Calculated properties

r2SCAN meta-GGA predicts that the (102) surface plane of PbTe₄Y₂ [Pnma] has a surface energy per unit area of 0.3 J/m².
r2SCAN meta-GGA gives the (010) surface of Sc4ZrO [C2/c] a surface energy per unit area of 1.4 J/m².
r2SCAN meta-GGA predicts that the (211) surface plane of Nb₁₁W₅ [Pm-3m] has a surface energy per unit area of 2.9 J/m².
r2SCAN meta-GGA gives the (010) surface of BeSnAsP [Cc] a surface energy per unit area of 0.9 J/m².